DFT results

When a Cl atom (bonded to Si of the surface; one of 2 alike) of reacted WOCl4 (split into Cl2OW (on Si) and 2 × Cl (on Si)) on clean Si(100)-p(2×2) with buckled dimers (adsorbate coverage of 0.85 per nm²) is calculated with r²SCAN+rVV10 (remark: other products may be lower), the distance from adsorbate Cl to the bonded surface Si atom is 2.07 Å and the vertical offset Δz from the highest non-H atom of the pre-adsorption surface is 1.6 Å.